Calculated properties

TiSn3O8 (space group I-42m) by PBE+SOC -> volume 11.5 Å³ per atom
AuTlS2 (space group P3m1) by r2SCAN meta-GGA (remark: doubtful: it includes the strain energy of another functional's geometry) -> enthalpy of formation -0.06 eV per atom
Pb2SnTiO6 (space group P4mm), at 12 GPa by HSE06 hybrid DFT -> theoretical Eg 2.93 eV
SnSi4C5 (space group I-4m2) by MACE-MPA-0 (machine-learned potential) -> lowest optical-branch frequency at the BZ center (negative for an imaginary mode) 124.9 1/cm
Mo4Re (space group C2/m), +1% (001) biaxial strain, out-of-plane dimension fixed by DFT (PBE) -> theoretical Eg 0.00 eV
ordered PdNiSi0.5Ge1.5 (space group Pm), biaxially strained by +2% in the (001) plane by r2SCAN meta-GGA -> D(E) averaged from about 0.2 eV below to about 0.2 eV above EF 0.285 states/eV per atom
EuNi3Al9 (space group R32) by PBE+U -> largest local magnetic moment (spin contribution) 6.680 Bohr magnetons
SnOS (space group P213) by PW91 (remark: doubtful: the gap is so narrow that the bands may be crossed or inverted) -> theoretical Eg 0.05 eV
Al3As2Sb (space group I-4m2) by DFT-LDA -> enthalpy of formation -0.37 eV per atom
PbGe5 (space group P3m1) by MACE-MPA-0 (machine-learned potential) -> elastic stiffness constant C44 21.34 GPa, polycrystalline Poisson's ratio ν (Hill average) 0.306, polycrystalline P-wave velocity 3.851 km s⁻¹, polycrystalline shear wave velocity 2.036 km s⁻¹, θD from elastic constants 228.4 K
Zr4Cu4HgGe (space group Cmmm), biaxially strained by +1% in the (010) plane by DFT (PBE) -> D(E) averaged from about 0.2 eV below to about 0.2 eV above EF 0.805 states/eV per atom
MgCd2Zn3O6 (space group Cm) by PBEsol+D3(BJ) -> theoretical Eg 0.47 eV